- Si₂Cl₆(ads) → SiCl₂SiCl₃(ads) + Cl(ads) on clean Si-terminated ZrSi₂(021), axes c < a < b: r2SCAN+rVV10//rev-vdW-DF2 (remark: not checked against measurements; an adsorbed state has a lower form, perhaps behind a barrier) energy of reaction with all species adsorbed separately -1.73 eV
- dissociation of adsorbed CH₃C into CH₂C* and H* on Al-terminated NiAl(100): RPBE//rev-vdW-DF2 (remark: not checked against measurements) energy of reaction with all species adsorbed separately 0.30 eV
- the reaction Ni(iPr-dad)2* → Ni(iPr-dad)* + iPr-dad* on Ni(111), iPr-dad: 1,4-diisopropyl-1,4-diazabutadiene: RPBE//rev-vdW-DF2 (remark: this method puts whole depositions too far uphill) energy of reaction with all species adsorbed separately -1.09 eV
- reaction Al(C2H5)(hfac)* → Al(C2H5)* + hfac* on Al/Cu-terminated η2-CuAl(001) (axes b < c < a), hfac: hexafluoroacetylacetonate: rev-vdW-DF2 (remark: this method puts whole depositions too far uphill) energy of reaction with all species adsorbed separately 1.18 eV